* cubic LaMgAl4 (F-43m, cubic): r²SCAN lowest optical-branch frequency at the BZ center (negative for an imaginary mode) 123.0 cm^-1